titanium monosilicide (TiSi) (space group Pnma, #62), one S atom captured by the Ti monovacancy, S surrounded by 1 Si and 4 Ti, with matrix Si pushed off the lattice sites
functional: DFT-r2SCAN
remark: not checked against measurements
E_b of interstitial S to the vacancy (no ZPE, E_b > 0 for attraction): 3.04 eV
E_bind(S_i–vacancy) incl. ZPE (attraction positive): 3.05 eV

zinc-blende GaP (space group F-43m), Mo on Ga's site, in its lowest form at each charge
functional: DFT-r2SCAN
remark: not checked against measurements
isotropic elastic dipole in charge state -1 with the Fermi level at the VBM (positive for lattice expansion): 0.5 eV

α-cristobalite SiO2(101) with 4.9 single silanols per nm², reaction Ga-O-H* + InMe3 → Ga-O-InMe2* + CH4 (next cycle's ligand exchange; following O-H* + GaMe3 → O-GaMe2* + CH4 and then O-GaMe2* + H2O → O-GaMe(OH)* + CH4 and then O-GaMe(OH)* + H2O → O-Ga(OH)2* + CH4; the grafted Ga is bonded to one O and one OH of the surface), 1.63 nm² cell
functional: r2SCAN+rVV10
remark: this method missed its lab check on barriers; the reference surface relaxed to a lower form; the starting fragment isn't quite the equation's
forward barrier from the adsorbed state: 0.39 eV
TS energy relative to isolated reactants: -0.68 eV
E_a,rev (from adsorbed products): 1.23 eV

Sb interstitial in a-Ta50C25N25, atom relaxed after insertion at the largest voids, unweighted mean over sites
functional: RPBE on r2SCAN geometries
remark: not checked against measurements; a learned potential made the glass
dissolution energy relative to bulk Sb: 2.17 eV

Cr-doped zinc-blende GaN (4.17% of cations replaced), cell and ions relaxed to zero stress, single Ga46Cr2N48 SQS cell
functional: HSE06 on r2SCAN+rVV10 geometries
remark: this method missed its lab check
calculated energy band gap (counting any defect levels): 1.7 eV

zinc-blende SiGe (space group F-43m), P on Ge's site next to interstitial O, an ordered alloy, charge 0, spin 1/2, about Cs symmetry, nucleus: Si with 4 Ge at 2.40 to 2.41 Å, 5.99 Å from the atom with the most spin, mean of 2 alike
functional: DFT-HSE06
remark: this charge is never the stable one; probably depends on the cell's size; sensitive to the k-mesh; the isotropic part lacks core polarization
²⁹Si a_iso: -21.2 MHz
anisotropic ²⁹Si hyperfine constant b (A∥ = a + 2b): -0.91 MHz

monoclinic zirconium(IV) oxide (space group P21/c, #14), Mg_{Zr}-C_{O} complex, charge 0, spin 1, on the O site with 3 Zr at a mean 2.09 Å, about C1 symmetry, nucleus: O with 1 C at 1.32 Å, 1 Mg at 2.16 Å and 2 Zr at 2.21 to 2.75 Å, 1.32 Å from the atom with the most spin
functional: DD-PBE0 on HSE06 geometries
¹⁷O isotropic hyperfine coupling constant: -12.0 MHz
anisotropic ¹⁷O hyperfine coupling constant b (A∥ = a + 2b): 12.4 MHz
¹⁷O nuclear quadrupole coupling e²Qq/h: -5.48 MHz
∫(ρ↑ − ρ↓) dV over the atom's Voronoi cell: 0.286 electrons

bare Ir(111), ordered monolayer of the thiol C6HF5S (R-SH → RS* + ½ H2, R = pentafluorophenyl), 3.93 molecules per nm², 2 per cell
functional: BEEF-vdW on rev-vdW-DF2 geometries
remark: this kind of calculation missed its lab check; such changes were mostly too negative
work function shift relative to the uncoated surface: -0.13 eV

hydroxylated (-111) surface of monoclinic HfO2 with 2.3 terminal OH/nm² and 2.3 bridging OH/nm², band of the twist of CH2 bonded to C and Si (mixed with the rock of CH3 bonded to C; the lower in wavenumber of 2 such; one mode per cell) at the reacting site after the step O-H* + Si(nPr)Cl3 → O-Si(nPr)Cl2* + HCl, slab model with a cell area of 1.3 nm²
functional: DFT-PBEsol
remark: not checked against measurements; the product may have lower forms
IR intensity per cell with the field normal to the surface: 0.0 km/mol

rutile tin(IV) oxide (space group P42/mnm, #136), Zn_{Sn}-Ta_{Sn} complex, charge 0, spin 1/2, about Cs symmetry, nucleus: Sn with 6 O at 2.05 to 2.08 Å, 4.8 Å from the atom with the most spin, mean of 2 alike
functional: PBEsol on HSE06 geometries
remark: the isotropic part lacks core polarization
isotropic ¹¹⁹Sn hyperfine coupling constant A_iso: 23.2 MHz
anisotropic ¹¹⁹Sn hyperfine coupling constant b (A∥ = a + 2b): -0.23 MHz

an extra Ge atom in hydrogenated amorphous silicon, with 10% H, charge 0, mean over cells' lowest sites
functional: DFT-r2SCAN
remark: not checked against measurements; a learned potential made the glass
dissolution energy relative to bulk Ge: -0.31 eV
insertion energy relative to an isolated Ge atom: -4.18 eV

bare 4H-SiC(11-20), recoil ejection of Si from the surface, individual trajectory of silicon recoiling perpendicularly outward from 0.23 Å below the slab's highest atom, initial kinetic energy 14.0 eV, 3 Si–C bonds to the surface, 0 K, 1.07 nm² cell
functional: r2SCAN molecular dynamics
restoring force on Si at 54.75 fs: 1.80 eV/Å
restoring force on Si at 69.74 fs: 0.79 eV/Å
restoring force on Si at 90.53 fs: 0.31 eV/Å

CH3OH* + F* → CH3O* + HF* on Rh(111) (9.9 F/nm² precoverage), periodic surface cell of 1.01 square nanometres
functional: r2SCAN+rVV10//rev-vdW-DF2
remark: the same calculation in rev-vdW-DF2 missed its lab check on clean surfaces' barriers; the slab's lower magnetic state isn't used
energy barrier measured from the isolated adsorbed reactants: 0.87 eV

gaseous SiOF2, name: difluorooxosilicon
functional: G0W0@ωB97X-D3(BJ)//ωB97X-D3(BJ)
remark: not checked against measurements
binding energy of the occupied level numbered 8 from the HOMO, degenerate sets counted once: 20.9 eV
binding energy of the occupied level numbered 9 from the HOMO, degenerate sets counted once: 29.7 eV
binding energy of the occupied level numbered 10 from the HOMO, degenerate sets counted once: 39.3 eV

InGaZnO4 (R3m) with Nb on 4% of the Ga sites (4.9×10²⁰ cm⁻³), crystal with Ga and Zn in separate layers, periodic array of neutral dopants, at the undoped r2SCAN lattice, site symmetry m, no spin-orbit coupling
functional: TASK on r2SCAN geometries
remark: the same calculation in HSE06 missed its lab check
calculated electron-induced band gap change in the pristine host (jellium model, equal carrier density): -0.027 eV
increase in the optical gap ΔE_g,opt (undoped host, equal electron density in jellium): 1.041 eV
electron optical effective mass (undoped host, same electron concentration, jellium background): 0.417 m0
unscreened ω_p of the jellium-compensated pristine host at equal electron concentration: 1.80 eV

amorphous In-Zn mixed oxide with a molar In-to-Zn ratio of 1:2, O atom (bonded to 3 In and 1 Zn; 3.93 Å from the defect) at an O vacancy holding two H (charge +2; as one H on metal and a hydroxyl; the missing O was bonded to 1 In and 3 Zn; nearest metals Zn at 1.9 Å, Zn at 2.0 Å, In at 2.2 Å, Zn at 2.2 Å and Zn at 2.8 Å)
functional: LAK on r2SCAN geometries
remark: such values missed their lab check; a learned potential made the glass; the sign means little, as η is near 1
electric quadrupole coupling constant C_Q of the O-17 nucleus: 2.51 MHz

alpha-quartz germanium(IV) oxide (space group P3121, #152), Si_{Ge}-Hf_{Ge} complex, defect charge +1, electron spin 1/2, point symmetry ~C1
functional: PBEsol on HSE06 geometries
remark: HSE06, which gave the structure, may spread the hole too far
N↑ − N↓ summed over all Ge atoms: -0.01 electrons
N↑ − N↓ summed over all Hf atoms: -0.01 electrons
N↑ − N↓ summed over all O atoms: 1.03 electrons
N↑ − N↓ summed over all Si atoms: -0.01 electrons

adsorbate-free Al(111) surface, ordered monolayer of the alkyne C12H5F17 (R-C≡CH → RCC* + ½ H2, R = 1H,1H,2H,2H-perfluorodecyl), 3.63 molecules/nm², 1 per cell
functional: rev-vdW-DF2
remark: this kind of calculation missed its lab check; such changes were mostly too negative; a thicker slab binds a little more weakly
work function shift relative to the uncoated surface: 0.49 eV

reaction Co(tmeda)Cl2* → Co(tmeda)Cl* + Cl* on Si-terminated CoSi2(111) precovered with 5.4 CH3 per nm², 1.49 nm² cell, tmeda: tetramethylethylenediamine
functional: rev-vdW-DF2
remark: this method missed its lab check on clean surfaces' barriers; the surface itself rearranges; the barrier may be too low, as DFT didn't follow the whole path; the clean surface was searched harder than the layer
change in apparent activation energy relative to the clean surface, both measured from the gas phase: 0.18 eV

alpha-aluminum(III) oxide (space group R-3c, #167), C_{O} defect, μ_tot(q = +3) = 1 μB, μ_tot(q = +2) = 0 μB
functional: HISS
remark: it has rearranged away from the named sites; such values missed their lab check
Franck–Condon relaxation energy in charge state +3 after a vertical transition from charge state +2: 1.85 eV
Huang–Rhys factor for lattice relaxation after the charge-state change +2 → +3, evaluated in charge state +3: 24
ħω_eff, charge state q = +3, along the +3/+2 configuration coordinate: 71 meV
Franck–Condon relaxation energy in charge state +2 after a vertical transition from charge state +3: 1.83 eV
Huang–Rhys factor for lattice relaxation after the charge-state change +3 → +2, evaluated in charge state +2: 24
ħω_eff, charge state q = +2, along the +3/+2 configuration coordinate: 69 meV

clean Ge(100)-p(2×2) with asymmetric dimers, etch step Br2(g) → 2 Br (each on 1 Ge) (Br2 breaking its Br-Br bond), lateral cell size: 1.28 nm²
functional: RPBE//r2SCAN+rVV10
remark: not checked against measurements
energy of the same dissociation from the separated reactants to its lowest product found, which may be bonded otherwise than in the equation: -3.10 eV

HCO coadsorbed with acac on Ru(10-15) (acac preadsorbed at 1.8 nm⁻²), 1.69 nm² cell, acac: acetylacetonate
functional: rev-vdW-DF2
d(C_ads–Ru_surf), shortest: 1.94 Å
d(O_ads–Ru_surf), shortest: 2.08 Å
C-H bond length of the adsorbed species: 1.12 Å
C-O bond length of the adsorbed species: 1.28 Å

bare wurtzite ZnO(10-10), ordered monolayer of the carboxylic acid C12H25NO2 (R-COOH → RCOO* + H*, R = 11-aminoundecyl, H* on a surface anion), 2.98 molecules per nm², 1 per cell
functional: rev-vdW-DF2
remark: not checked against measurements
ΔE_rxn per molecule (vs uncoated surface + gas, negative if favourable): -3.20 eV
area-normalized reaction energy with respect to the uncoated substrate and the vapor (negative values favorable): -9.6 eV/nm²

the reaction Ti(N(CH3)2)4* → Ti(N(CH3)2)3* + N(CH3)2* on Si-terminated C54-TiSi2(111) precovered with 13.2 H per nm², 1.82 nm² cell
functional: optB88-vdW//rev-vdW-DF2
remark: the same calculation in rev-vdW-DF2 missed its lab check on clean surfaces' barriers; the layer has a lower arrangement that the search missed; the surface itself rearranges; counts from the reactant's rearranged layer; the top may be too high, as its layer is in a higher form than the reactant's; the search may have missed a lower arrangement of the layer; may include a further rebuilding of the surface; any barrier to entering the layer is left out
apparent activation energy relative to the gas-phase reactant: -0.18 eV

amorphous Ga-Zn oxide (Ga:Zn = 2:1), Zn atom (neighbours O at 1.94, 1.95 and 1.98 Å; nearest metal Ga at 3.01 Å; 1.77 Å from the defect) at an O vacancy (charge +1; the missing O was bonded to 2 Ga and 1 Zn; nearest metals Ga at 1.6 Å, Zn at 1.8 Å, Ga at 3.1 Å, Zn at 3.3 Å and Ga at 3.5 Å)
functional: DFT-r2SCAN
remark: a learned potential made the glass; this form is never the stable one in HSE06
integrated s spin density within the atom's PAW sphere: 0.041 electrons
p contribution to the atom's net spin in its projector augmented-wave (PAW) sphere: 0.035 electrons
d-orbital spin population in the atom's PAW sphere: 0.003 electrons

HfF4(100), ligand transfer F* + SiCl(CH3)3 → Cl* + SiF(CH3)3, which hands Cl to a top Hf atom (originally bonded to 6 F), 1.52 nm² cell
functional: HSE06-D3(BJ)//r2SCAN+rVV10
remark: not checked against measurements
energy of the deepest well located, relative to the separated reactants: -1.42 eV
energy of the separated products relative to the most strongly bound state found: 1.27 eV

V_Ga near the HfO2/GaAs(110) interface, in GaAs, 3.3 Å off interface 2, lower face (110) of GaAs against HfO2, bonded to 4 As
functional: DFT-r2SCAN
remark: one site in one model; a metastable level in HSE06; a broken-symmetry spin state; the same calculation in HSE06 missed its lab check
thermodynamic charge-state transition energy (-1/-2) from the valence band top of GaAs: 0.14 eV

a shorted capacitor of wurtzite Al0.67Sc0.33N (0001) between Pt(111) electrodes, 8 cation planes thick, ordered alloy with zigzag chains of the rarer cation, fcc Pt strained to fit the film, abrupt single-domain model, with W in place of the metal of the electrode's first plane at its top interface, at the bottom electrode
functional: RPBE on r2SCAN+rVV10 geometries
remark: the same calculation in r2SCAN+rVV10 missed its lab check; an electrode reconstructed; includes any change in the interface's bonding
change in the interfacial barrier E_C − E_F on ferroelectric switching (P away from minus toward the electrode): -0.45 eV

a layer of atomic N on the Si-terminated TaSi2(10-12) surface, 4.9 N atoms/nm²
functional: r2SCAN+rVV10 on rescaled rev-vdW-DF2 geometries
remark: the same calculation in rev-vdW-DF2 missed its lab check on pure metals
average adsorption energy per N atom relative to NH3(g) − 3/2 H2(g), negative if exothermic: -0.19 eV

4H-SiC (space group P6₃mc) in which Tl replaces 6.25% of the C atoms (3.0×10²¹ cm⁻³), dopants: neutral and periodic, site: hexagonal, neighbors: 4 Si, lattice: undoped r2SCAN, site symmetry: 3m, SOC: off
functional: DFT-r2SCAN
remark: not checked against measurements; the structure may be peculiar to so small a cell; another form is close in energy, and other methods may prefer it
calculated average energy of the lowest dopant band in the gap above the VB edge: 0.31 eV
calculated lower edge of the lowest in-gap impurity band relative to the VBM: -0.13 eV
calculated lowest gap impurity band, upper edge above the VBM: 0.62 eV
occupation of the lowest dopant-induced band in the gap: 100 %
thallium share of the lowest impurity-derived band in the band gap: 16 %
share of the lowest impurity band in the gap residing on Tl's neighboring atoms: 30 %

aqueous oxidation of the Si-H bond of Si(OSiH3)2(SiH3)-H (a cluster model of silicon's native oxide) by peracetic acid with HF, 1 mol dm⁻³ preassociated etchant, 3 further water molecules treated explicitly, oxidation in more than one elementary step
functional: PBE0-D3(BJ)/SMD//B3LYP-D4
remark: this method missed its lab check
ΔG‡(25 °C, largest rise from reactants or any earlier minimum): 87.6 kJ mol⁻¹
log10(k_Eyring/s⁻¹) per bond at 25 °C with 1 mol/L pre-associated etchant: -2.6

gaseous IrH(CH2CHCH2)(CH3)(CO)2
functional: ωB97X-D3(BJ)
dipole moment μ: 1.95 D